Computed values

crystal	space group	system	method	remark	result
Ti5Si3	P63/mcm, hexagonal	Mn5Si3-type, uniaxial tension along [0001], other stress components relaxed	r²SCAN	run without spin, though a magnetic state lies lower at the highest stress; past the first instability in r2SCAN	strain energy (at 25% tensile strain) 436.9 meV/atom; strain energy (at 27.5% tensile strain) 491.9 meV/atom
VAl3	I4/mmm	D022 structure, in tension along [001], other stresses relaxed	r²SCAN	run without spin, though a magnetic state lies lower at the highest stress	strain energy (at 15% tensile strain) 214.4 meV/atom
CdTe	F-43m, cubic	under [221] uniaxial tensile stress	r²SCAN	-	strain energy (at 1% tensile strain) 0.5 meV/atom; strain energy (at 2.5% tensile strain) 3.1 meV/atom; strain energy (at 5% tensile strain) 12.0 meV/atom; strain energy (at 7.5% tensile strain) 26.2 meV/atom; strain energy (at 10% tensile strain) 44.9 meV/atom; strain energy (at 12.5% tensile strain) 67.3 meV/atom
IrAl3	P63/mmc, hexagonal	structure type Na3As, shear plane (01-10), shear direction [2-1-10], other σij = 0	r²SCAN	-	strain energy (at 1.4% shear strain) 0.4 meV/atom; strain energy (at 3.5% shear strain) 2.4 meV/atom; strain energy (at 7% shear strain) 11.0 meV/atom; strain energy (at 10.5% shear strain) 25.8 meV/atom; strain energy (at 14% shear strain) 46.8 meV/atom; strain energy (at 17.5% shear strain) 74.9 meV/atom